Simulation summary

Compound & Case & Theory & Remark & Formation energy (charge -1) [eV] \\
\hline
oxygen at an interstitial site near the junction of monoclinic-phase HfO2(001) and amorphous SiO2 & 0.1 Å into the amorphous SiO2 from interface 2, bonded to 2 Si at charge 0, bonded to 2 Si at charge -2, Fermi level at the VBM of monoclinic HfO2, against O2 molecules & HISS & one site in one model; the defect moves or rebonds away from this site; its depth differs with its charge; not checked against measurements & 4.39 \\